Formula, Case, Functional, Remark, Nuclear quadrupole coupling constant of ¹⁷O [MHz], Atomic spin population (Voronoi partitioning) [electrons]
baddeleyite (ZrO₂), "Cl(O)-Al(Zr) complex, charge +1, spin 1/2, on the O site with 3 Zr at a mean 2.09 Å, about C1 symmetry, nucleus: O with 3 Zr at 2.06 to 2.15 Å, 2.73 Å from the atom with the most spin", r2SCAN on HSE06 geometries, this charge is never the stable one, -0.40, 0.024
theta-Al₂O₃, "V(O)-Ga(Al) complex, charge -1, spin 1/2, on the Al site with 4 O at a mean 1.77 Å and the O site with 3 Al at a mean 1.79 Å, about C1 symmetry, nucleus: O with 2 Al at 1.80 to 1.84 Å and 1 Ga at 1.91 Å, 4.36 Å from the atom with the most spin", r2SCAN on HSE06 geometries, -, 2.49, 0.042